- CaPd$_{6}$Bi (P4/mmm), titanium atom occupying a calcium lattice site (TiCa), 1 in 4: MS-B86bl DOS within ~0.4 eV of E$_{F}$ 0.524 states/eV per atom
- CaPtIn$_{5}$ (P4/mmm): HSEsol DOS within ~0.4 eV of E$_{F}$ 0.285 states/eV per atom
- ZnIn$_{2}$ (Fm$\bar{3}$m), neutral zinc antisite on the indium site (ZnIn), 24-atom cell: HISS (remark: doubtful) DOS within ~0.4 eV of E$_{F}$ 0.293 states/eV per atom
- wolframite-type InVO$_{4}$ (P2/c), mercury atom occupying an indium lattice site (Hg$_{In}$), 1 in 4: PBEsol+U (remark: doubtful: the moment doesn't fit the electron count, so bands are partly filled on this k-mesh) total magnetization of the cell 0.734 Bohr magnetons, largest local magnetic moment (spin contribution) 0.106 Bohr magnetons
- Cs$_{2}$ZrCl$_{6}$ (Fm$\bar{3}$m), neutral interstitial zirconium (Zr$_{i}$), 36-atom cell: r2SCAN maximum change in position of a host atom 0.098 Å
- LaCu3Ga4 (P4/mmm), neutral Ga vacancy, 32-atom cell: PBEsol DOS within ~0.4 eV of E$_{F}$ 0.453 states/eV per atom
- PbCd$_{5}$S$_{3}$Se$_{3}$ (Cm), neutral sulfur monovacancy (VS) (next to 2 Cd and 2 Pb), 36-atom cell, from the pure elements: PBEsol (remark: doubtful: it includes the strain energy of another functional's geometry) formation energy 1.84 eV
- Fe2BiSbO8 (Immm): r2SCAN (remark: not the ground state) DOS within ~0.4 eV of E$_{F}$ 0.079 states/eV per atom, electron spin polarization in an energy window around E$_{F}$ 79.45 %, Voigt–Reuss–Hill shear modulus 86.55 GPa, aggregate Young's modulus Y (VRH) 225.2 GPa, largest local magnetic moment (spin contribution) 4.090 Bohr magnetons, mixing enthalpy with respect to Cmmm FeBiO$_{4}$ and Cmmm FeSbO$_{4}$ 4.424 meV per atom